Relaxed structures from a DFT study of interstitial La at the perfect screw dislocation in Si (Fd-3m)

They can include metastable forms and reference structures, such as a clean host or a free molecule. Learned potentials proposed many of the starting structures, and made any amorphous part.

The defect in the dipole's cell (LaSi576, charge +1), relaxed in r2SCAN:
577
Lattice="20.3435 -18.8596 1.9249 19.8426 18.8596 -1.9245 0 0 15.3992" pbc="T T T"
Si 28.892 9.819 -0.951
Si 13.286 8.963 -0.698
Si 26.656 9.083 -0.73
Si 13.28 6.608 -0.631
Si 15.505 9.771 -0.553
Si 24.411 13.017 -0.574
Si 17.761 5.875 -0.463
Si 24.437 5.926 -0.532
Si 19.978 6.684 -0.452
Si 19.973 9.04 -0.494
Si 22.194 9.847 -0.535
Si 15.506 12.129 -0.521
Si 22.191 12.206 -0.483
Si 17.724 12.933 -0.443
Si 17.787 3.521 -0.324
Si 17.704 15.288 -0.311
Si 19.914 16.105 -0.289
Si 15.729 0.359 -0.036
Si 32.535 0.352 0.038
Si 39.061 0.385 0.007
Si 19.851 18.456 -0.043
Si 26.706 -0.378 0.059
Si 5.599 0.442 0.082
Si 24.643 -3.508 0.398
Si 13.503 -2.814 0.357
Si 5.488 2.786 0.358
Si 34.547 3.484 0.412
Si 26.869 -2.709 0.544
Si 11.318 -3.702 0.644
Si 32.334 2.672 0.57
Si 7.719 3.507 0.607
Si 11.308 -6.021 0.72
Si 28.833 0.512 0.708
Si 7.712 5.881 0.701
Si 29.16 -6.669 0.836
Si 30.018 6.68 0.86
Si 30.023 9.039 0.927
Si 9.056 -6.682 1.047
Si 9.927 6.647 1.046
Si 9.931 9.01 0.965
Si 31.389 -5.941 1.193
Si 27.757 6.048 1.196
Si 12.171 9.737 1.194
Si 25.54 9.865 1.239
Si 31.374 -3.581 1.272
Si 12.203 2.675 1.346
Si 14.412 5.834 1.337
Si 25.543 12.226 1.3
Si 6.765 -2.663 1.379
Si 27.714 3.738 1.36
Si 16.631 6.643 1.436
Si 23.317 6.711 1.403
Si 16.629 8.999 1.387
Si 23.317 9.07 1.372
Si 18.848 9.805 1.431
Si 14.391 12.902 1.4
Si 4.546 -3.481 1.5
Si 33.595 -2.805 1.543
Si 14.425 3.479 1.486
Si 21.099 5.906 1.48
Si 18.843 12.16 1.474
Si 21.059 12.969 1.465
Si 10.284 -0.551 1.601
Si 18.908 2.734 1.633
Si 25.546 2.802 1.55
Si 21.118 3.551 1.612
Si 21.034 15.322 1.606
Si 33.606 -0.461 1.916
Si 16.769 -0.435 1.948
Si 23.325 -0.386 1.917
Si 2.198 0.417 1.907
Si 12.403 0.352 1.879
Si 18.971 0.384 1.895
Si 25.488 0.446 1.854
Si 6.68 -0.339 2.027
Si 35.792 0.358 1.961
Si 19.161 -16.123 2.184
Si 21.371 -15.306 2.203
Si 21.273 -3.543 2.206
Si 16.828 -2.787 2.181
Si 21.35 -12.951 2.333
Si 19.089 -6.701 2.336
Si 21.308 -5.896 2.346
Si 14.617 -3.591 2.288
Si 23.483 -2.727 2.254
Si 35.679 2.704 2.283
Si 4.363 3.574 2.284
Si 16.893 -12.215 2.378
Si 23.569 -12.149 2.407
Si 16.88 -9.859 2.426
Si 23.568 -9.791 2.438
Si 19.102 -9.057 2.381
Si 14.632 -5.945 2.42
Si 14.672 -13.016 2.476
Si 25.795 -6.629 2.511
Si 10.154 -2.773 2.511
Si 12.417 -9.088 2.627
Si 25.789 -8.986 2.574
Si 12.417 -6.74 2.632
Si 28.049 -3.494 2.581
Si 31.162 3.511 2.598
Si 28.034 -5.865 2.697
Si 8.814 2.865 2.653
Si 31.155 5.87 2.714
Si 8.712 0.56 2.931
Si 28.892 9.839 2.906
Si 7.935 -5.862 3.038
Si 11.061 5.842 3.039
Si 32.527 -6.778 3.113
Si 28.721 0.635 3.082
Si 26.652 9.112 3.149
Si 7.947 -3.494 3.156
Si 30.26 -2.763 3.184
Si 28.911 2.945 3.18
Si 11.062 3.478 3.18
Si 13.292 6.611 3.225
Si 26.637 6.767 3.164
Si 13.293 8.963 3.156
Si 24.427 5.948 3.33
Si 15.511 9.77 3.299
Si 22.19 9.842 3.313
Si 15.511 12.127 3.332
Si 24.408 13.005 3.267
Si 17.754 5.868 3.385
Si 19.972 6.679 3.396
Si 19.97 9.035 3.355
Si 22.188 12.198 3.364
Si 17.728 12.933 3.41
Si 34.722 -3.602 3.454
Si 3.398 -2.716 3.483
Si 15.56 2.696 3.471
Si 17.775 3.513 3.522
Si 24.427 3.593 3.463
Si 17.707 15.287 3.543
Si 36.935 -2.791 3.56
Si 22.223 2.772 3.562
Si 19.916 16.105 3.567
Si 3.247 -0.376 3.82
Si 20.075 -0.407 3.846
Si 36.931 -0.439 3.826
Si 26.687 -0.348 3.768
Si 15.598 0.354 3.824
Si 22.254 0.422 3.815
Si 19.868 18.454 3.843
Si 13.375 -0.461 3.928
Si 5.411 0.436 3.897
Si 32.521 0.365 3.887
Si 39.121 0.383 3.858
Si 22.496 -16.094 4.102
Si 18.047 -15.341 4.148
Si 17.944 -3.573 4.122
Si 20.152 -2.757 4.098
Si 24.629 -3.494 4.239
Si 13.49 -2.804 4.207
Si 30.407 -0.56 4.157
Si 5.474 2.794 4.21
Si 18.016 -12.986 4.282
Si 24.689 -12.933 4.334
Si 20.234 -12.179 4.269
Si 20.224 -9.823 4.308
Si 22.446 -9.02 4.348
Si 15.755 -6.726 4.332
Si 22.437 -6.662 4.296
Si 17.973 -5.927 4.255
Si 34.538 3.492 4.264
Si 13.547 -12.234 4.444
Si 15.761 -9.082 4.367
Si 24.659 -5.857 4.39
Si 26.848 -2.679 4.357
Si 32.318 2.687 4.411
Si 26.912 -12.154 4.504
Si 13.542 -9.882 4.506
Si 26.914 -9.799 4.515
Si 11.258 -3.524 4.458
Si 7.659 3.682 4.493
Si 11.267 -5.897 4.556
Si 7.671 5.999 4.566
Si 29.155 -6.695 4.682
Si 30.015 6.674 4.701
Si 29.144 -9.053 4.759
Si 9.935 9.014 4.813
Si 30.02 9.033 4.773
Si 9.051 -6.659 4.905
Si 9.924 6.658 4.891
Si 31.407 -6.029 5.004
Si 27.777 5.966 5.043
Si 12.173 9.74 5.047
Si 31.413 -3.704 5.059
Si 27.762 3.619 5.147
Si 25.523 9.891 5.098
Si 6.774 -2.694 5.201
Si 12.214 2.646 5.226
Si 14.411 5.825 5.195
Si 16.63 8.995 5.24
Si 23.308 9.078 5.227
Si 25.529 12.241 5.161
Si 14.391 12.905 5.248
Si 4.552 -3.499 5.34
Si 14.434 3.464 5.347
Si 21.089 5.912 5.332
Si 16.632 6.637 5.291
Si 23.303 6.723 5.258
Si 18.851 9.803 5.283
Si 18.848 12.16 5.326
Si 21.067 12.97 5.317
Si 33.599 -2.815 5.38
Si 25.556 2.803 5.381
Si 8.692 0.532 5.452
Si 18.895 2.737 5.483
Si 21.102 3.558 5.463
Si 21.044 15.327 5.456
Si 25.573 0.45 5.646
Si 33.665 -0.455 5.724
Si 6.573 -0.37 5.733
Si 18.951 0.385 5.722
Si 16.766 -0.438 5.752
Si 23.38 -0.377 5.754
Si 2.22 0.415 5.812
Si 35.837 0.356 5.784
Si 12.3 0.322 5.876
Si 19.177 -16.126 6.035
Si 16.821 -2.787 6.023
Si 21.385 -15.314 6.052
Si 14.612 -3.595 6.134
Si 21.274 -3.538 6.056
Si 23.484 -2.72 6.102
Si 35.686 2.697 6.119
Si 4.362 3.572 6.142
Si 21.358 -12.959 6.183
Si 16.89 -12.211 6.23
Si 19.101 -9.053 6.233
Si 19.09 -6.698 6.19
Si 21.308 -5.893 6.197
Si 14.669 -13.011 6.332
Si 23.576 -12.158 6.258
Si 16.88 -9.855 6.278
Si 23.567 -9.803 6.287
Si 14.633 -5.948 6.261
Si 12.41 -9.082 6.449
Si 25.793 -9.024 6.417
Si 12.409 -6.727 6.434
Si 25.786 -6.663 6.35
Si 28.009 -3.524 6.386
Si 8.823 2.754 6.361
Si 31.132 3.494 6.439
Si 28.013 -5.888 6.534
Si 10.165 -2.882 6.505
Si 30.381 -0.602 6.64
Si 31.139 5.861 6.558
Si 10.266 -0.577 6.782
Si 28.889 9.827 6.752
Si 7.918 -5.856 6.898
Si 30.256 -2.912 6.904
Si 11.044 5.843 6.884
Si 32.529 -6.778 6.966
Si 7.917 -3.492 7.036
Si 28.893 2.835 7.023
Si 11.031 3.476 7.004
Si 26.634 6.762 6.976
Si 13.286 8.964 7.01
Si 26.649 9.103 6.981
Si 13.281 6.608 7.074
Si 15.506 9.77 7.148
Si 24.411 13.017 7.133
Si 17.762 5.875 7.242
Si 24.426 5.946 7.171
Si 19.973 9.041 7.212
Si 22.193 9.849 7.171
Si 15.506 12.128 7.182
Si 22.19 12.206 7.222
Si 34.721 -3.598 7.3
Si 3.417 -2.718 7.328
Si 15.579 2.701 7.334
Si 24.425 3.593 7.291
Si 19.978 6.685 7.254
Si 17.724 12.932 7.259
Si 36.932 -2.791 7.409
Si 22.219 2.773 7.403
Si 17.788 3.522 7.382
Si 17.704 15.287 7.391
Si 19.914 16.104 7.413
Si 26.596 -0.404 7.615
Si 32.391 0.308 7.604
Si 22.235 0.419 7.631
Si 13.568 -0.454 7.748
Si 3.382 -0.376 7.689
Si 20.044 -0.407 7.683
Si 36.904 -0.442 7.681
Si 15.732 0.361 7.67
Si 39.085 0.384 7.709
Si 28.689 0.584 7.718
Si 19.854 18.455 7.665
Si 5.604 0.442 7.785
Si 20.146 -2.757 7.945
Si 22.495 -16.092 7.966
Si 18.05 -15.341 7.991
Si 17.937 -3.569 7.971
Si 18.017 -12.987 8.128
Si 20.235 -12.182 8.115
Si 22.433 -6.671 8.143
Si 17.965 -5.924 8.105
Si 24.624 -3.517 8.078
Si 13.504 -2.812 8.059
Si 5.489 2.786 8.06
Si 34.528 3.465 8.095
Si 24.692 -12.934 8.195
Si 20.223 -9.828 8.156
Si 15.755 -9.082 8.218
Si 22.444 -9.026 8.196
Si 15.746 -6.726 8.184
Si 24.655 -5.875 8.232
Si 26.842 -2.716 8.198
Si 32.307 2.638 8.213
Si 13.53 -12.226 8.293
Si 11.319 -3.7 8.345
Si 7.72 3.508 8.308
Si 26.907 -12.137 8.402
Si 13.526 -9.862 8.352
Si 26.909 -9.789 8.391
Si 11.308 -6.018 8.421
Si 7.713 5.882 8.402
Si 29.152 -6.694 8.521
Si 30.015 6.678 8.548
Si 29.146 -9.053 8.609
Si 30.022 9.036 8.624
Si 9.055 -6.676 8.748
Si 9.928 6.65 8.748
Si 9.929 9.013 8.667
Si 31.392 -5.989 8.836
Si 31.401 -3.651 8.874
Si 27.735 3.696 8.931
Si 27.762 6.019 8.872
Si 12.164 9.76 8.895
Si 12.203 2.677 9.049
Si 14.41 5.84 9.044
Si 25.54 9.867 8.951
Si 25.544 12.228 9.01
Si 6.765 -2.662 9.081
Si 16.631 6.645 9.14
Si 23.317 6.715 9.111
Si 16.627 9.001 9.091
Si 23.316 9.072 9.08
Si 18.846 9.807 9.135
Si 14.383 12.912 9.095
Si 4.546 -3.481 9.205
Si 33.59 -2.814 9.221
Si 25.552 2.811 9.21
Si 14.424 3.483 9.191
Si 21.099 5.907 9.187
Si 18.84 12.162 9.178
Si 21.057 12.97 9.169
Si 10.285 -0.549 9.303
Si 18.911 2.735 9.341
Si 21.122 3.552 9.32
Si 21.03 15.323 9.309
Si 25.444 0.451 9.432
Si 33.529 -0.46 9.52
Si 23.297 -0.392 9.596
Si 35.743 0.345 9.605
Si 2.2 0.417 9.612
Si 12.404 0.353 9.582
Si 18.973 0.385 9.607
Si 16.771 -0.436 9.657
Si 6.681 -0.338 9.731
Si 19.164 -16.125 9.887
Si 21.373 -15.307 9.906
Si 21.272 -3.546 9.903
Si 16.829 -2.788 9.885
Si 23.483 -2.731 9.943
Si 21.349 -12.954 10.034
Si 19.087 -6.705 10.036
Si 21.306 -5.9 10.044
Si 14.618 -3.591 9.99
Si 35.658 2.688 9.968
Si 4.364 3.575 9.986
Si 16.884 -12.224 10.076
Si 23.567 -12.153 10.108
Si 16.876 -9.865 10.125
Si 23.564 -9.798 10.137
Si 19.098 -9.061 10.081
Si 14.632 -5.946 10.121
Si 28.833 0.517 10.094
Si 14.66 -13.03 10.167
Si 25.786 -6.646 10.202
Si 28.026 -3.534 10.225
Si 10.155 -2.772 10.213
Si 31.164 3.482 10.249
Si 12.416 -9.089 10.325
Si 25.783 -8.997 10.272
Si 12.417 -6.741 10.332
Si 28.021 -5.892 10.38
Si 8.814 2.867 10.354
Si 31.152 5.849 10.394
Si 8.713 0.562 10.634
Si 28.896 9.832 10.606
Si 7.936 -5.861 10.741
Si 30.268 -2.922 10.75
Si 28.922 2.832 10.73
Si 11.06 5.847 10.741
Si 32.511 -6.747 10.812
Si 26.663 9.087 10.85
Si 7.948 -3.493 10.858
Si 11.061 3.482 10.881
Si 13.285 6.629 10.928
Si 26.655 6.729 10.852
Si 13.282 8.988 10.862
Si 24.439 5.935 11.03
Si 15.505 9.78 10.999
Si 22.189 9.842 11.017
Si 15.5 12.136 11.032
Si 24.407 13.006 10.971
Si 34.71 -3.591 11.149
Si 24.458 3.578 11.149
Si 17.754 5.869 11.088
Si 19.973 6.679 11.1
Si 19.969 9.035 11.058
Si 22.187 12.199 11.067
Si 17.719 12.94 11.109
Si 3.396 -2.715 11.186
Si 30.427 -0.694 11.221
Si 26.684 -0.408 11.245
Si 15.562 2.695 11.173
Si 17.777 3.513 11.226
Si 17.695 15.296 11.243
Si 36.924 -2.787 11.255
Si 22.246 2.768 11.265
Si 19.906 16.108 11.267
Si 3.245 -0.376 11.525
Si 36.877 -0.435 11.502
Si 32.473 0.331 11.527
Si 15.599 0.353 11.529
Si 22.286 0.417 11.522
Si 39.084 0.382 11.548
Si 19.841 18.458 11.536
Si 13.375 -0.462 11.63
Si 20.096 -0.408 11.556
Si 5.41 0.438 11.6
Si 22.497 -16.094 11.805
Si 18.031 -15.349 11.844
Si 17.949 -3.575 11.823
Si 20.161 -2.76 11.8
Si 24.639 -3.494 11.928
Si 13.49 -2.805 11.908
Si 5.475 2.795 11.911
Si 18.008 -12.993 11.98
Si 24.691 -12.931 12.035
Si 20.229 -12.182 11.969
Si 20.222 -9.825 12.008
Si 22.446 -9.021 12.048
Si 15.755 -6.73 12.032
Si 22.44 -6.662 11.994
Si 17.974 -5.93 11.955
Si 26.877 -2.696 12.028
Si 34.514 3.468 11.961
Si 13.542 -12.246 12.137
Si 15.759 -9.088 12.066
Si 24.667 -5.859 12.086
Si 32.282 2.653 12.084
Si 26.914 -12.15 12.205
Si 13.539 -9.892 12.203
Si 26.915 -9.794 12.216
Si 11.258 -3.526 12.159
Si 7.66 3.685 12.194
Si 11.268 -5.9 12.257
Si 7.672 6.004 12.267
Si 29.155 -6.68 12.381
Si 30.04 6.657 12.392
Si 29.144 -9.041 12.46
Si 9.933 9.026 12.516
Si 30.025 9.022 12.47
Si 9.052 -6.665 12.606
Si 9.924 6.667 12.592
Si 31.395 -5.98 12.715
Si 27.816 5.93 12.731
Si 31.387 -3.641 12.763
Si 12.162 9.775 12.757
Si 25.529 9.879 12.792
Si 6.773 -2.694 12.901
Si 12.212 2.646 12.924
Si 27.816 3.566 12.874
Si 14.409 5.827 12.89
Si 16.627 8.999 12.937
Si 23.313 9.069 12.926
Si 25.532 12.232 12.858
Si 4.551 -3.498 13.042
Si 14.431 3.466 13.043
Si 21.095 5.907 13.032
Si 16.629 6.64 12.988
Si 23.313 6.711 12.957
Si 18.848 9.807 12.981
Si 18.844 12.164 13.023
Si 14.383 12.914 12.952
Si 21.063 12.974 13.015
Si 33.587 -2.806 13.08
La 28.712 0.626 13.098
Si 25.585 2.784 13.081
Si 8.691 0.532 13.152
Si 18.905 2.734 13.182
Si 21.116 3.552 13.163
Si 21.041 15.33 13.152
Si 25.643 0.419 13.316
Si 33.593 -0.453 13.421
Si 6.573 -0.37 13.434
Si 18.963 0.383 13.426
Si 16.775 -0.44 13.453
Si 23.428 -0.401 13.463
Si 35.783 0.35 13.473
Si 2.202 0.417 13.509
Si 12.296 0.321 13.575
Si 19.166 -16.127 13.731
Si 16.824 -2.789 13.723
Si 21.378 -15.314 13.75
Si 14.614 -3.597 13.833
Si 21.286 -3.54 13.757
Si 23.509 -2.738 13.809
Si 35.671 2.692 13.819
Si 4.36 3.575 13.84
Si 21.357 -12.958 13.881
Si 16.88 -12.221 13.928
Si 19.099 -9.057 13.933
Si 19.092 -6.701 13.89
Si 21.314 -5.895 13.897
Si 14.656 -13.029 14.028
Si 23.576 -12.153 13.957
Si 16.876 -9.862 13.977
Si 23.571 -9.796 13.987
Si 14.633 -5.951 13.96
Si 12.413 -9.089 14.148
Si 25.799 -9.012 14.118
Si 12.41 -6.732 14.133
Si 25.797 -6.647 14.054
Si 28.028 -3.484 14.111
Si 8.823 2.754 14.06
Si 28.026 -5.861 14.236
Si 10.164 -2.883 14.204
Si 31.155 3.475 14.169
Si 31.141 5.853 14.268
Si 10.264 -0.578 14.481
Si 7.919 -5.86 14.597
Si 11.043 5.844 14.581
Si 32.507 -6.73 14.69
Si 7.917 -3.495 14.735
Si 30.269 -2.863 14.664
Si 11.03 3.476 14.702
Si 26.649 6.732 14.669
Si 34.707 -3.591 15.005
Si 3.414 -2.715 15.026
Si 30.503 -0.589 14.992
Si 15.579 2.699 15.027
Si 28.944 2.869 14.951
Si 24.45 3.569 15.004
Si 36.92 -2.785 15.113
Si 22.235 2.766 15.102
Si 22.275 0.415 15.34
Si 13.566 -0.456 15.443
Si 3.376 -0.373 15.382
Si 20.07 -0.409 15.38
Si 36.87 -0.436 15.379
Si 20.153 -2.758 15.645
Si 22.492 -16.09 15.663
Si 18.039 -15.344 15.689
Si 17.941 -3.569 15.669
Si 18.014 -12.989 15.826
Si 20.233 -12.182 15.813
Si 22.44 -6.666 15.846
Si 17.966 -5.925 15.804
Si 24.693 -12.93 15.894
Si 20.225 -9.826 15.855
Si 15.755 -9.085 15.917
Si 22.447 -9.022 15.896
Si 15.746 -6.727 15.883
Si 24.665 -5.867 15.938
Si 13.534 -12.234 15.996
Si 26.907 -12.13 16.102
Si 13.526 -9.867 16.053
Si 26.913 -9.779 16.093
Si 29.148 -9.035 16.312
